Simulation summary

| formula | case | functional | remark | ΔE_seg for the lowest-energy segregation site, bulk W interstitial reference (negative = attractive) [eV] |
|---|---|---|---|---|
| O at the Σ5 (310)[001] symmetric tilt grain boundary in bcc W | one solute atom per 0.79 nm² | PBEsol | the same calculation in r2SCAN missed its lab check | -2.66 |
| C segregated to the coincidence interface between W(001) and TiN(001) | Γ = 1/0.80 atoms/nm², 8:9 interface supercell, twisted by 45°, TiN lattice strained -0.2% and -0.2% | r2SCAN | not checked against measurements; an idealized interface, with no sites tried inside the TiN | -2.70 |